trigonal Cr1 Na1 S2 (P-3m1) by LC-ωPBE -> computed band gap 7.02 eV